Calculated properties

Crystal; Space group; Case; Theory; Remark; Result
Ti4Zn; I4/mmm; Nb substituting for Ti (next to 12 Ti), 1 in 20; r²SCAN+rVV10+SOC; -; density of states within about 0.4 eV of the Fermi energy 1.137 states/eV per atom
L12 Pd₃V; -; -; hybrid DFT (HSE06); -; "density of states within about 0.4 eV of the Fermi energy 0.767 states/eV per atom; spin polarisation in the vicinity of the Fermi level 35.80 %; largest on-site spin moment 2.137 μ_B"
orthorhombic lead(IV) sulfide(100) slab; No. 58; film thickness 10.8 Å; DFT (r2SCAN); -; surface formation energy 0.37 J m⁻²
orthorhombic NiCoAs(010) slab; No. 62; film thickness 3.5 Å; r²SCAN+rVV10; -; workfunction 4.51 eV
tetragonal Al₄Zn₃PdCa₂; No. 115; -; hybrid DFT (HSE06); -; density of states within about 0.4 eV of the Fermi energy 0.390 states/eV per atom
triclinic Pt₃PdK₄Rb₂Cs₂Te₈; No. 1; -; rev-vdW-DF2; doubtful: it includes the strain energy of another functional's geometry; energy of mixing ΔE_mix (reference states: CsRbK₂Pt₂Te₄ and CsRbK₂Pd₂Te₄, both in space group C2) 0.624 meV per atom
Co4Pt5Zn; P4/mmm; -; PBEsol+DMFT; -; "long-time d-shell moment in the paramagnet (maximum over sites) 1.549 μ_B; maximum short-time (τ = 0) d-shell moment 1.905 μ_B; quasiparticle mass enhancement factor m*/mb 3.674"
tetragonal NbTaVC₃; No. 107; -; DFT-PBEsol; -; V/N 10.4 Å³ per atom
PdAl4Si; I41/amd; neutral Si vacancy, 48-atom cell; DFT (r2SCAN); -; "average outward breathing displacement of the defect's nearest neighbours -0.153 Å; maximum displacement of a host atom from its unrelaxed position 0.157 Å"
monoclinic In₂Ag₂AuPd₂(100) slab; No. 12; film thickness 9.1 Å; DFT-PBEsol; -; workfunction 4.26 eV
monoclinic SnMnSe₄; No. 10; -; TASK; -; "density of states within about 0.2 eV of the Fermi energy 0.151 states/eV per atom; spin polarisation in the vicinity of the Fermi level 87.61 %; largest on-site spin moment 3.771 μ_B"
orthorhombic SnAg₂S₂Te(100) slab; No. 36; film thickness 6.1 Å; DFT (r2SCAN); -; conduction band minimum below the vacuum level 4.13 eV
cubic lutetium trifluoride; No. 221; neutral Fᵢ center, 32-atom supercell; hybrid DFT (HSE06); -; maximum displacement of a host atom from its unrelaxed position 0.910 Å
Sc5C; R-3m; P substituting for C, 1 in 4; DFT (r2SCAN); -; density of states within about 0.4 eV of the Fermi energy 1.265 states/eV per atom
tetragonal Ni₂CoCr; No. 123; -; DFT-PBEsol; doubtful; "cell parameter a 3.454 Å; unit-cell parameter c 3.534 Å; density ρ 8.995 g/cc; average nearest-neighbor distance 2.442 Å; average nearest-neighbor distance around Ni (CN = 12) 2.461 Å"
trigonal ordered Ta₀.₇₅Nb₀.₂₅Se₂; No. 164; -; vdW-DF-cx; -; density of states within about 0.4 eV of the Fermi energy 0.524 states/eV per atom
tetragonal In₂AgPSe₂(100) slab; No. 119; film thickness 6.3 Å; DFT (r2SCAN); -; surface formation energy 0.57 J m⁻²
tetragonal CuZr₂S₄; No. 141; -; GFN1-xTB (tight binding); -; density of states within about 0.4 eV of the Fermi energy 1.757 states/eV per atom
monoclinic ordered Hg₀.₄Zn₀.₆Te; No. 8; -; DFT-PBEsol; -; lowest ω_opt(Γ) (< 0 if imaginary) 23.30 cm^-1
hexagonal Al₂GaC(101̄0) slab; No. 194; film thickness 5.3 Å; DFT-PBEsol; -; density of states within about 0.2 eV of the Fermi energy 0.368 states/eV per atom
tetragonal BiSc₃Te₂; No. 139; -; PET-OMAD-S (machine-learned potential); -; V/N 24.9 Å³ per atom
copper(II) molybdate-III; -; Pd_Cu center, 1-in-4 replacement; hybrid DFT (HSE06); not the ground state; "calculated largest Eg near the Fermi energy 1.998 eV; calculated energy gap between occupied and unoccupied states 1.998 eV; M_tot per cell 3 μ_B; largest on-site spin moment 0.770 μ_B"
trigonal AlYMg; No. 157; Sn_Al center (next to 3 Mg and 6 Y), 1-in-9 replacement; hybrid DFT (HSE06); doubtful: it includes the strain energy of another functional's geometry; substitution energy E_sub -0.86 eV
monoclinic SnNbHf₂S₈; No. 10; -; HSE06+D3(BJ); -; density of states within about 0.4 eV of the Fermi energy 0.188 states/eV per atom